First-principles data

an O vacancy in amorphous In-Ga-Zn oxide (In:Ga:Zn = 10:1:1), mean over samples
functional: HISS + transition-state theory with r2SCAN prefactors
remark: a learned potential made the glass; not checked against measurements
log10 of the defect diffusion coefficient in cm²/s for charge state +2 at 100 °C: -20.4
log10 of the defect diffusion coefficient in cm²/s for charge state +2 at 200 °C: -16.3
log10 of the defect diffusion coefficient in cm²/s for charge state +2 at 300 °C: -13.8
log10 of the defect diffusion coefficient in cm²/s for charge state +2 at 400 °C: -12.0

H_i defect in amorphous In-Ga-Zn oxide, cation ratio In:Ga:Zn = 1:3:6, mean over samples
functional: HISS + transition-state theory with r2SCAN prefactors
remark: a learned potential made the glass; the activation energy is too high, to judge by measurements
log10 of the defect diffusion coefficient in cm²/s for charge state +1 at 100 °C: -18.3
log10 of the defect diffusion coefficient in cm²/s for charge state +1 at 200 °C: -14.7
log10 of the defect diffusion coefficient in cm²/s for charge state +1 at 300 °C: -12.3
log10 of the defect diffusion coefficient in cm²/s for charge state +1 at 400 °C: -10.7

O vacancy in low-density a-InGaZnO4 (density 4.75 g/cm³), structure 1, 168 atoms per cell
functional: HSE06 (relaxed in HSE06) + transition-state theory with r2SCAN prefactors
remark: a learned potential made the glass; not checked against measurements
log10 of the defect diffusion coefficient in cm²/s for charge state +2 at 100 °C: -22.6
log10 of the defect diffusion coefficient in cm²/s for charge state +2 at 200 °C: -18.1
log10 of the defect diffusion coefficient in cm²/s for charge state +2 at 300 °C: -15.2
log10 of the defect diffusion coefficient in cm²/s for charge state +2 at 400 °C: -13.1

V_O defect in amorphous In-Ga oxide, In/Ga = 2/1, structure 1, 180 atoms per cell
functional: HSE06 + transition-state theory with r2SCAN prefactors
remark: a learned potential made the glass; not checked against measurements
log10 of the defect diffusion coefficient in cm²/s for charge state +2 at 100 °C: -17.3
log10 of the defect diffusion coefficient in cm²/s for charge state +2 at 200 °C: -13.8
log10 of the defect diffusion coefficient in cm²/s for charge state +2 at 300 °C: -11.5
log10 of the defect diffusion coefficient in cm²/s for charge state +2 at 400 °C: -9.9

O-vacancy defect in a-In-Ga-Zn-O of metal composition In:Ga:Zn = 4:1:1 (atomic), structure 6, 174 atoms per cell
functional: DD-PBE0 + transition-state theory with r2SCAN prefactors
remark: a learned potential made the glass; not checked against measurements
log10 of the defect diffusion coefficient in cm²/s for charge state +2 at 100 °C: -14.5
log10 of the defect diffusion coefficient in cm²/s for charge state +2 at 200 °C: -11.6
log10 of the defect diffusion coefficient in cm²/s for charge state +2 at 300 °C: -9.8
log10 of the defect diffusion coefficient in cm²/s for charge state +2 at 400 °C: -8.6

O-vacancy defect in a-In-Ga-Zn-O of metal composition In:Ga:Zn = 4:2:3 (atomic), structure 1, 168 atoms per cell
functional: r2SCAN + transition-state theory
remark: a learned potential made the glass; not checked against measurements
log10 of the defect diffusion coefficient in cm²/s at 400 °C, with the Fermi level at the CBM and trapping at charge 0: -11.7

V_O defect in amorphous In-Ga oxide, In/Ga = 1/5, structure 6, 180 atoms per cell
functional: HISS + transition-state theory with r2SCAN prefactors
remark: a learned potential made the glass; not checked against measurements; corrected for the glass's own relaxation
log10 of the defect diffusion coefficient in cm²/s at 100 °C, with the Fermi level at the CBM and trapping at charge 0: -42.3
log10 of the defect diffusion coefficient in cm²/s at 200 °C, with the Fermi level at the CBM and trapping at charge 0: -33.5
log10 of the defect diffusion coefficient in cm²/s at 300 °C, with the Fermi level at the CBM and trapping at charge 0: -27.7
log10 of the defect diffusion coefficient in cm²/s at 400 °C, with the Fermi level at the CBM and trapping at charge 0: -23.7

H_i defect in amorphous In-Ga-Zn oxide, cation ratio In:Ga:Zn = 2:1:3, structure 4, 162 atoms per cell
functional: HISS + transition-state theory with r2SCAN prefactors
remark: a learned potential made the glass; the activation energy is too high, to judge by measurements; the highest saddle's energy is only estimated
log10 of the defect diffusion coefficient in cm²/s for charge state +1 at 100 °C: -19.4
log10 of the defect diffusion coefficient in cm²/s for charge state +1 at 200 °C: -15.4
log10 of the defect diffusion coefficient in cm²/s for charge state +1 at 300 °C: -12.8
log10 of the defect diffusion coefficient in cm²/s for charge state +1 at 400 °C: -11.1

interstitial H in amorphous Ga-Zn-O with an Ga/Zn atomic ratio of 1/5, structure 1, 150 atoms per cell
functional: r2SCAN + transition-state theory
remark: a learned potential made the glass; the activation energy is too high, to judge by measurements
log10 of the defect diffusion coefficient in cm²/s for charge state +1 at 100 °C: -18.4
log10 of the defect diffusion coefficient in cm²/s for charge state +1 at 200 °C: -14.7
log10 of the defect diffusion coefficient in cm²/s for charge state +1 at 300 °C: -12.2
log10 of the defect diffusion coefficient in cm²/s for charge state +1 at 400 °C: -10.6

interstitial H in amorphous Ga-Zn-O with an Ga/Zn atomic ratio of 5/1, mean over samples
functional: r2SCAN + transition-state theory
remark: a learned potential made the glass; the activation energy is too high, to judge by measurements
log10 of the defect diffusion coefficient in cm²/s for charge state +1 at 100 °C: -18.6
log10 of the defect diffusion coefficient in cm²/s for charge state +1 at 200 °C: -15.0
log10 of the defect diffusion coefficient in cm²/s for charge state +1 at 300 °C: -12.6
log10 of the defect diffusion coefficient in cm²/s for charge state +1 at 400 °C: -10.9

V_O defect in amorphous In-Ga oxide, In/Ga = 3/1, structure 6, 180 atoms per cell
functional: DD-PBE0 + transition-state theory with r2SCAN prefactors
remark: a learned potential made the glass; not checked against measurements; corrected for the glass's own relaxation
log10 of the defect diffusion coefficient in cm²/s for charge state +2 at 100 °C: -18.1
log10 of the defect diffusion coefficient in cm²/s for charge state +2 at 200 °C: -14.4
log10 of the defect diffusion coefficient in cm²/s for charge state +2 at 300 °C: -12.0
log10 of the defect diffusion coefficient in cm²/s for charge state +2 at 400 °C: -10.4

H_i defect in amorphous In-Ga-Zn oxide, cation ratio In:Ga:Zn = 2:3:1, structure 1, 174 atoms per cell
functional: r2SCAN + transition-state theory
remark: a learned potential made the glass; the activation energy is too high, to judge by measurements
log10 of the defect diffusion coefficient in cm²/s for charge state +1 at 100 °C: -17.8
log10 of the defect diffusion coefficient in cm²/s for charge state +1 at 200 °C: -14.1
log10 of the defect diffusion coefficient in cm²/s for charge state +1 at 300 °C: -11.8
log10 of the defect diffusion coefficient in cm²/s for charge state +1 at 400 °C: -10.2

interstitial H in amorphous Ga-Zn-O with an Ga/Zn atomic ratio of 1/2, structure 4, 156 atoms per cell
functional: DD-PBE0 + transition-state theory with r2SCAN prefactors
remark: a learned potential made the glass; the activation energy is too high, to judge by measurements
log10 of the defect diffusion coefficient in cm²/s for charge state +1 at 100 °C: -19.3
log10 of the defect diffusion coefficient in cm²/s for charge state +1 at 200 °C: -15.6
log10 of the defect diffusion coefficient in cm²/s for charge state +1 at 300 °C: -13.1
log10 of the defect diffusion coefficient in cm²/s for charge state +1 at 400 °C: -11.4

H interstitial defect in amorphous In2O3, mean over samples
functional: r2SCAN + transition-state theory
remark: a learned potential made the glass; the activation energy is too high, to judge by measurements
log10 of the defect diffusion coefficient in cm²/s at 100 °C, with the Fermi level at the CBM and trapping at charge -1: -18.8
log10 of the defect diffusion coefficient in cm²/s at 200 °C, with the Fermi level at the CBM and trapping at charge -1: -15.1
log10 of the defect diffusion coefficient in cm²/s at 300 °C, with the Fermi level at the CBM and trapping at charge -1: -12.7
log10 of the defect diffusion coefficient in cm²/s at 400 °C, with the Fermi level at the CBM and trapping at charge -1: -11.1

interstitial H in amorphous In-Ga-O with an In/Ga atomic ratio of 1/2, structure 8, 180 atoms per cell
functional: HSE06 (relaxed in HSE06) + transition-state theory with r2SCAN prefactors
remark: a learned potential made the glass; the activation energy is too high, to judge by measurements
log10 of the defect diffusion coefficient in cm²/s for charge state +1 at 100 °C: -23.6
log10 of the defect diffusion coefficient in cm²/s for charge state +1 at 200 °C: -18.8
log10 of the defect diffusion coefficient in cm²/s for charge state +1 at 300 °C: -15.7
log10 of the defect diffusion coefficient in cm²/s for charge state +1 at 400 °C: -13.4

O-vacancy defect in a-In-Ga-Zn-O of metal composition In:Ga:Zn = 1:3:2 (atomic), mean over samples
functional: DD-PBE0 + transition-state theory with r2SCAN prefactors
remark: a learned potential made the glass; not checked against measurements
log10 of the defect diffusion coefficient in cm²/s for charge state +2 at 100 °C: -23.3
log10 of the defect diffusion coefficient in cm²/s for charge state +2 at 200 °C: -18.6
log10 of the defect diffusion coefficient in cm²/s for charge state +2 at 300 °C: -15.6
log10 of the defect diffusion coefficient in cm²/s for charge state +2 at 400 °C: -13.5

an O vacancy in amorphous In-Ga-Zn oxide (In:Ga:Zn = 1:1:4), 156-atom sample no. 3
functional: r2SCAN + transition-state theory
remark: a learned potential made the glass; not checked against measurements
log10 of the defect diffusion coefficient in cm²/s at 100 °C, with the Fermi level at the CBM and trapping at charge 0: -19.1
log10 of the defect diffusion coefficient in cm²/s at 200 °C, with the Fermi level at the CBM and trapping at charge 0: -15.3
log10 of the defect diffusion coefficient in cm²/s at 300 °C, with the Fermi level at the CBM and trapping at charge 0: -12.8
log10 of the defect diffusion coefficient in cm²/s at 400 °C, with the Fermi level at the CBM and trapping at charge 0: -11.1

interstitial H in amorphous In-Zn-O with an In/Zn atomic ratio of 1/2, structure 4, 156 atoms per cell
functional: DD-PBE0 + transition-state theory with r2SCAN prefactors
remark: a learned potential made the glass; the activation energy is too high, to judge by measurements
log10 of the defect diffusion coefficient in cm²/s for charge state +1 at 100 °C: -16.7
log10 of the defect diffusion coefficient in cm²/s for charge state +1 at 200 °C: -13.5
log10 of the defect diffusion coefficient in cm²/s for charge state +1 at 300 °C: -11.4
log10 of the defect diffusion coefficient in cm²/s for charge state +1 at 400 °C: -9.9

H_i defect in amorphous In-Ga-Zn oxide, cation ratio In:Ga:Zn = 5:1:6, structure 4, 162 atoms per cell
functional: HISS + transition-state theory with r2SCAN prefactors
remark: a learned potential made the glass; the activation energy is too high, to judge by measurements
log10 of the defect diffusion coefficient in cm²/s for charge state +1 at 100 °C: -16.5
log10 of the defect diffusion coefficient in cm²/s for charge state +1 at 200 °C: -13.3
log10 of the defect diffusion coefficient in cm²/s for charge state +1 at 300 °C: -11.2
log10 of the defect diffusion coefficient in cm²/s for charge state +1 at 400 °C: -9.8

interstitial H in amorphous In-Zn-O with an In/Zn atomic ratio of 1/1, mean over samples
functional: DD-PBE0 + transition-state theory with r2SCAN prefactors
remark: a learned potential made the glass; the activation energy is too high, to judge by measurements
log10 of the defect diffusion coefficient in cm²/s at 100 °C, with the Fermi level at the CBM and trapping at charge -1: -17.3
log10 of the defect diffusion coefficient in cm²/s at 200 °C, with the Fermi level at the CBM and trapping at charge -1: -14.0
log10 of the defect diffusion coefficient in cm²/s at 300 °C, with the Fermi level at the CBM and trapping at charge -1: -11.9
log10 of the defect diffusion coefficient in cm²/s at 400 °C, with the Fermi level at the CBM and trapping at charge -1: -10.4

H_i defect in amorphous In-Ga-Zn oxide, cation ratio In:Ga:Zn = 2:2:1, structure 8, 168 atoms per cell
functional: r2SCAN + transition-state theory
remark: a learned potential made the glass; the activation energy is too high, to judge by measurements
log10 of the defect diffusion coefficient in cm²/s for charge state +1 at 100 °C: -17.9
log10 of the defect diffusion coefficient in cm²/s for charge state +1 at 200 °C: -14.3
log10 of the defect diffusion coefficient in cm²/s for charge state +1 at 300 °C: -12.0
log10 of the defect diffusion coefficient in cm²/s for charge state +1 at 400 °C: -10.3

O-vacancy defect in a-In-Ga-Zn-O of metal composition In:Ga:Zn = 1:4:1 (atomic), structure 2, 174 atoms per cell
functional: HSE06 (relaxed in HSE06) + transition-state theory with r2SCAN prefactors
remark: a learned potential made the glass; not checked against measurements
log10 of the defect diffusion coefficient in cm²/s at 100 °C, with the Fermi level at the CBM and trapping at charge 0: -20.3
log10 of the defect diffusion coefficient in cm²/s at 200 °C, with the Fermi level at the CBM and trapping at charge 0: -16.1
log10 of the defect diffusion coefficient in cm²/s at 300 °C, with the Fermi level at the CBM and trapping at charge 0: -13.3
log10 of the defect diffusion coefficient in cm²/s at 400 °C, with the Fermi level at the CBM and trapping at charge 0: -11.4

O-vacancy defect in a-In-Ga-Zn-O of metal composition In:Ga:Zn = 1:2:1 (atomic), structure 8, 171 atoms per cell
functional: HISS + transition-state theory with r2SCAN prefactors
remark: a learned potential made the glass; not checked against measurements; corrected for the glass's own relaxation
log10 of the defect diffusion coefficient in cm²/s at 100 °C, with the Fermi level at the CBM and trapping at charge 0: -32.4
log10 of the defect diffusion coefficient in cm²/s at 200 °C, with the Fermi level at the CBM and trapping at charge 0: -25.7
log10 of the defect diffusion coefficient in cm²/s at 300 °C, with the Fermi level at the CBM and trapping at charge 0: -21.3
log10 of the defect diffusion coefficient in cm²/s at 400 °C, with the Fermi level at the CBM and trapping at charge 0: -18.3

interstitial H in amorphous In-Zn oxide (In:Zn = 1:3), 153-atom sample no. 4
functional: HISS + transition-state theory with r2SCAN prefactors
remark: a learned potential made the glass; the activation energy is too high, to judge by measurements; the highest saddle's energy is only estimated
log10 of the defect diffusion coefficient in cm²/s for charge state +1 at 100 °C: -15.8
log10 of the defect diffusion coefficient in cm²/s for charge state +1 at 200 °C: -12.6
log10 of the defect diffusion coefficient in cm²/s for charge state +1 at 300 °C: -10.6
log10 of the defect diffusion coefficient in cm²/s for charge state +1 at 400 °C: -9.1

V_O defect in amorphous In-Zn oxide, In/Zn = 5/1, structure 1, 174 atoms per cell
functional: HSE06 + transition-state theory with r2SCAN prefactors
remark: a learned potential made the glass; not checked against measurements
log10 of the defect diffusion coefficient in cm²/s for charge state +2 at 100 °C: -18.1
log10 of the defect diffusion coefficient in cm²/s for charge state +2 at 200 °C: -14.6
log10 of the defect diffusion coefficient in cm²/s for charge state +2 at 300 °C: -12.3
log10 of the defect diffusion coefficient in cm²/s for charge state +2 at 400 °C: -10.8

V_O defect in amorphous Ga-Zn oxide, Ga/Zn = 2/1, structure 7, 168 atoms per cell
functional: HSE06 (relaxed in HSE06) + transition-state theory with r2SCAN prefactors
remark: a learned potential made the glass; not checked against measurements; corrected for the glass's own relaxation
log10 of the defect diffusion coefficient in cm²/s at 100 °C, with the Fermi level at the CBM and trapping at charge 0: -25.7
log10 of the defect diffusion coefficient in cm²/s at 200 °C, with the Fermi level at the CBM and trapping at charge 0: -20.6
log10 of the defect diffusion coefficient in cm²/s at 300 °C, with the Fermi level at the CBM and trapping at charge 0: -17.3
log10 of the defect diffusion coefficient in cm²/s at 400 °C, with the Fermi level at the CBM and trapping at charge 0: -15.0

an O vacancy in amorphous In-Zn oxide (In:Zn = 2:1), 168-atom sample no. 5
functional: HISS + transition-state theory with r2SCAN prefactors
remark: a learned potential made the glass; not checked against measurements; corrected for the glass's own relaxation
log10 of the defect diffusion coefficient in cm²/s for charge state +2 at 100 °C: -16.4
log10 of the defect diffusion coefficient in cm²/s for charge state +2 at 200 °C: -13.1
log10 of the defect diffusion coefficient in cm²/s for charge state +2 at 300 °C: -11.0
log10 of the defect diffusion coefficient in cm²/s for charge state +2 at 400 °C: -9.4

H_i defect in amorphous In-Ga-Zn oxide, cation ratio In:Ga:Zn = 1:1:2, structure 6, 162 atoms per cell
functional: HSE06 + transition-state theory with r2SCAN prefactors
remark: a learned potential made the glass; the activation energy is too high, to judge by measurements
log10 of the defect diffusion coefficient in cm²/s for charge state +1 at 100 °C: -18.2
log10 of the defect diffusion coefficient in cm²/s for charge state +1 at 200 °C: -14.6
log10 of the defect diffusion coefficient in cm²/s for charge state +1 at 300 °C: -12.3
log10 of the defect diffusion coefficient in cm²/s for charge state +1 at 400 °C: -10.7

V_O defect in amorphous In-Ga oxide, In/Ga = 1/1, mean over samples
functional: r2SCAN + transition-state theory
remark: a learned potential made the glass; not checked against measurements
log10 of the defect diffusion coefficient in cm²/s at 100 °C, with the Fermi level at the CBM and trapping at charge 0: -20.0
log10 of the defect diffusion coefficient in cm²/s at 200 °C, with the Fermi level at the CBM and trapping at charge 0: -16.2
log10 of the defect diffusion coefficient in cm²/s at 300 °C, with the Fermi level at the CBM and trapping at charge 0: -13.7
log10 of the defect diffusion coefficient in cm²/s at 400 °C, with the Fermi level at the CBM and trapping at charge 0: -11.9

V_O defect in amorphous In-Zn oxide, In/Zn = 1/5, mean over samples
functional: HSE06 (relaxed in HSE06) + transition-state theory with r2SCAN prefactors
remark: a learned potential made the glass; not checked against measurements
log10 of the defect diffusion coefficient in cm²/s at 100 °C, with the Fermi level at the CBM and trapping at charge 0: -18.4
log10 of the defect diffusion coefficient in cm²/s at 200 °C, with the Fermi level at the CBM and trapping at charge 0: -14.7
log10 of the defect diffusion coefficient in cm²/s at 300 °C, with the Fermi level at the CBM and trapping at charge 0: -12.3
log10 of the defect diffusion coefficient in cm²/s at 400 °C, with the Fermi level at the CBM and trapping at charge 0: -10.6

an O vacancy in amorphous Ga2O3, mean over samples
functional: HSE06 + transition-state theory with r2SCAN prefactors
remark: a learned potential made the glass; not checked against measurements
log10 of the defect diffusion coefficient in cm²/s for charge state +2 at 100 °C: -24.2
log10 of the defect diffusion coefficient in cm²/s for charge state +2 at 200 °C: -19.3
log10 of the defect diffusion coefficient in cm²/s for charge state +2 at 300 °C: -16.2
log10 of the defect diffusion coefficient in cm²/s for charge state +2 at 400 °C: -14.0

an O vacancy in amorphous In-Ga-Zn oxide (In:Ga:Zn = 3:2:1), 174-atom sample no. 6
functional: HISS + transition-state theory with r2SCAN prefactors
remark: a learned potential made the glass; not checked against measurements; the highest saddle's energy is only estimated
log10 of the defect diffusion coefficient in cm²/s at 100 °C, with the Fermi level at the CBM and trapping at charge 0: -21.6
log10 of the defect diffusion coefficient in cm²/s at 200 °C, with the Fermi level at the CBM and trapping at charge 0: -17.1
log10 of the defect diffusion coefficient in cm²/s at 300 °C, with the Fermi level at the CBM and trapping at charge 0: -14.1
log10 of the defect diffusion coefficient in cm²/s at 400 °C, with the Fermi level at the CBM and trapping at charge 0: -12.0